Compound, Space group, System, Method, Remark, "E_rel (reference: P-31m ordering, 67% unlike pairs) [meV/atom]"
TaTi2O6 (tantalum titanium oxide), P-31m, P-31m order with 33% unlike pairs, DFT (PBEsol), doubtful, 72.73
Zr2TiS6, P-31m, P-31m order with 33% unlike pairs, r2SCAN+rVV10, -, 3.628
HfZr2Se6, P-31m, P-31m order with 33% unlike pairs, SG4, doubtful: it includes the strain energy of another functional's geometry, -0.014
BC2Hf6, P-31m, P-31m order with 33% unlike pairs, SevenNet-0 (machine-learned potential), -, 0.552
Pt2PdSe6 (platinum palladium selenide), P-31c, -, MACE-MPA-0 (machine-learned potential), doubtful: it includes the strain energy of another functional's geometry, -1.676
F6Li2Te, P-31m, P-31m order with 33% unlike pairs, DFT (PBEsol), -, 442.7
Br6GeMn2, P-31m, P-31m order with 33% unlike pairs, PBEsol+SOC, doubtful: it includes the strain energy of another functional's geometry, 4.461
intermetallic Ba3La6CoCu2, P-31c, -, hybrid DFT (HSE06), doubtful: it includes the strain energy of another functional's geometry, -4.321